Computed values

* ordered MgTe0.2Se0.8 [I-4m2, #119]: r²SCAN+rVV10 and r²SCAN longitudinal piezoelectric e constant maximised over direction 0.26 C/m2, maximum longitudinal piezoelectric strain coefficient 5.5 pC/N, highest shear-mode piezoelectric charge coefficient 9.8 pC/N, absolute hydrostatic piezoelectric constant dh 0.0 pC/N, longitudinal g_max 88.4 mV m/N, (k_t²)_max 1.4 %
* BaAl4O7 (barium aluminum oxide) [Pmn21, #31]: r²SCAN (remark: without LO-TO splitting) top zone-centre optical mode 971 1/cm
* BaAl2O4 (barium aluminum oxide) [P212121, #19]: r²SCAN frequency of the most intense Raman mode 414 1/cm, % of total integrated Raman intensity in the dominant peak 26, Raman efficiency (strongest line) 22 ×10⁻⁹ per cm per sr, combined scattering efficiency of all Raman-active modes 83 ×10⁻⁹ per cm per sr, average electronic contribution to the dielectric constant 2.86
* Pd2Ga3 intermetallic [P-3m1, #164]: r²SCAN free-carrier plasma frequency 5.5 eV, root-mean-square Fermi velocity 0.81 ×10⁶ m/s, D(EF) including both spins 0.29 per eV per atom, Eliashberg coupling constant λ 0.44, λtr 0.45, phonon energy ħω where cumulative λtr(ω) reaches λtr/2 12 meV
* TmP5 (thulium phosphide) [P21/m, #11]: HSE intrinsic charge-carrier density (ni, 600 K) 5.4e+16 per cm³, intrinsic charge-carrier density (ni, 900 K) 1e+18 per cm³
* Ba2GeTe2S2 [P21/m], electrons: HSE06 with spin–orbit coupling maximum PF/τ at 300 K with a Seebeck coefficient of at least 100 μV/K in magnitude 5.6 ×10¹⁰ W/(m K² s)
* cubic CdO2: r²SCAN with spin–orbit coupling undoped Seebeck coefficient at 900 K 246 μV K⁻¹
* HfNI [R-3m], holes: HSE06 with spin–orbit coupling Seebeck coefficient at 900 K and a carrier concentration of 1e+18 cm⁻³ 583 μV K⁻¹, Seebeck coefficient at 900 K and a carrier concentration of 1e+19 cm⁻³ 387 μV K⁻¹, Seebeck coefficient at 900 K and a carrier concentration of 1e+20 cm⁻³ 200 μV K⁻¹, Seebeck coefficient at 900 K and a carrier concentration of 1e+21 cm⁻³ 60 μV K⁻¹
* Ag4SiO4 [P42/n], electrons: HSE06 with spin–orbit coupling Seebeck coefficient at 600 K and a carrier concentration of 1e+18 cm⁻³ -553 μV K⁻¹, Seebeck coefficient at 600 K and a carrier concentration of 1e+19 cm⁻³ -356 μV K⁻¹, Seebeck coefficient at 600 K and a carrier concentration of 1e+20 cm⁻³ -171 μV K⁻¹, Seebeck coefficient at 600 K and a carrier concentration of 1e+21 cm⁻³ -50 μV K⁻¹
* ordered Ba0.5Sr0.5As3 [Cm, #8]: HSE06 with spin–orbit coupling relaxation-time-normalized conductivity at 300 K (undoped, third-highest principal value) 0.40 ×10¹⁸ per Ω m s, relaxation-time-normalized conductivity at 600 K (undoped, third-highest principal value) 1.7 ×10¹⁸ per Ω m s, relaxation-time-normalized conductivity at 900 K (undoped, third-highest principal value) 3.5 ×10¹⁸ per Ω m s
* CuAuAl2Te4 [I-4], holes: HSE06 with spin–orbit coupling maximum power factor per unit relaxation time (PF/τ) at 300 K 5.9 ×10¹⁰ W/(m K² s), maximum power factor per unit relaxation time (PF/τ) at 600 K 19 ×10¹⁰ W/(m K² s), maximum power factor per unit relaxation time (PF/τ) at 900 K 38 ×10¹⁰ W/(m K² s)
* C40 CrSi2 [P6222], at 300 K: r²SCAN κ_lat 28 W/mK, lattice thermal conductivity without isotope scattering 30 W/mK, lattice thermal conductivity at a grain size of 100 nm 18 W/mK, lattice contribution to the thermal diffusivity 9.8 mm²/s, constant-volume volumetric heat capacity ρc_v 2.88 MJ/(m³ K), heat-capacity-weighted anharmonic phonon linewidth as a percentage of frequency 0.33; vs measured: thermal conductivity = 10.6 W/(m K) (293 K)